First-principles data

crystal  symmetry  system  theory  remark  result
CaRhO$_{6}$Br  P312, No. 149  ε$_{biax}$ = +1.2% in the (0001) plane  BLYP  -  energy relative to the unstrained cell 2.467 meV/atom; mean in-plane stress, positive in tension 2.664 GPa
Pu2O3  P-3m1  +1.2% uniaxial strain along [11-20]  MACE-MPA-0 (machine-learned potential)  -  energy relative to the unstrained cell 0.537 meV/atom; uniaxial stress, positive in tension 0.980 GPa
Mg$_{3}$ZnPb$_{2}$S$_{4}$Se$_{2}$  P1, No. 1  ε$_{biax}$ = -1.5% in the (001) plane  PET-OMat-S (machine-learned potential)  -  energy relative to the unstrained cell 1.613 meV/atom; mean in-plane stress, positive in tension -0.636 GPa
WAlO4  C2/m  +3% biaxial strain in the (100) plane, other dimensions held  PET-MAD-S 1.6+D3(BJ) (machine-learned potential)  -  energy relative to the unstrained cell 32.88 meV/atom; mean in-plane stress, positive in tension 16.60 GPa
Ag₂ZnSnSTe₃  Cm  +2% biaxial strain in the (001) plane  DFT (r2SCAN)  -  energy relative to the unstrained cell 3.273 meV/atom; mean in-plane stress, positive in tension 0.882 GPa
Sc$_{5}$PSe$_{4}$  I4/m, No. 87  uniaxial strain ε = +1.6% along [100]  MACE-MPA-0 (machine-learned potential)  -  energy relative to the unstrained cell 1.855 meV/atom; uniaxial stress, positive in tension 1.787 GPa
Y$_{3}$SiN  Cmcm, No. 63  ε$_{biax}$ = -0.5% in the (001) plane  PET-OMat-S (machine-learned potential)  -  energy relative to the unstrained cell 0.431 meV/atom; mean in-plane stress, positive in tension -0.636 GPa
Ba$_{2}$TiSnS$_{6}$  P4mm, No. 99  ε$_{biax}$ = -0.8% in the (001) plane  SevenNet-0 (machine-learned potential)  doubtful: it relaxed to a cell whose proportions differ from the given one's by over 8%  energy relative to the unstrained cell 0.900 meV/atom; mean in-plane stress, positive in tension -0.678 GPa
ordered Sc$_{0.75}$In$_{0.25}$N  C2/c, No. 15  +3% equibiaxial strain in (001), other strain components zero  MACE-MPA-0 (machine-learned potential)  -  energy relative to the unstrained cell 27.70 meV/atom; mean in-plane stress, positive in tension 11.85 GPa
MgCdZn2O4  R3m  -1% uniaxial strain along [0001]  DFT (r2SCAN)  -  energy relative to the unstrained cell 0.753 meV/atom; uniaxial stress, positive in tension -1.805 GPa
Cu2CdSnTe4  I-42m  +2.4% biaxial strain in the (110) plane, other dimensions held  BEEF-vdW  -  energy relative to the unstrained cell 9.541 meV/atom; mean in-plane stress, positive in tension 1.924 GPa
rhombohedral LaFeO$_{3}$  -  uniaxial strain ε = +2% along [11$\bar{2}$0]  SevenNet-0 (machine-learned potential)  doubtful: the cells may differ in a second way, such as a distortion that only some of them made, so their differences needn't come from the stated change  energy relative to the unstrained cell 3.690 meV/atom